At the r2SCAN meta-GGA level, SnGeSi4 in #44 (remark: doubtful: it includes the strain energy of another functional's geometry) shows a formation energy of 0.10 eV per atom.